Calculated properties

When CaO2 (calcium peroxide) (No. 15) (-3% biaxial strain in the (001) plane) is calculated with GW (G0W0 from r2SCAN), the calculated band gap is 6.24 eV.